ScAuZn2 [I4/mmm], on the lattice of ScIrZn2 by optB88-vdW → theoretical band gap E$_g$ 0.00 eV
CaMo$_2$O$_4$ (calcium molybdenum oxide) [I4$_1$/amd], [100] axis strained by +3.6%, remaining dimensions unchanged by r2SCANh → theoretical band gap E$_g$ 1.98 eV
MoOCl4 [I4] by rVV10 → theoretical band gap E$_g$ 1.22 eV
MnAlTe [F-43m], on the lattice of MnRhTe by TM → theoretical band gap E$_g$ 0.00 eV
Ta3NbHf2C6 [P3m1], on the lattice of Ta3NbTi2C6 by HISS → theoretical band gap E$_g$ 0.00 eV
Al4P2AsSb [R3m] by HSE06 hybrid DFT → theoretical band gap E$_g$ 0.85 eV
Zr-Ag-In-Al compound ZrAgInAl [Pmmm], same cell size and shape as ZrZnInAl by HSE12s → theoretical band gap E$_g$ 0.00 eV
Ag$_2$Al$_2$Se$_2$TeS [P1], 4 GPa by SCAN → theoretical band gap E$_g$ 1.82 eV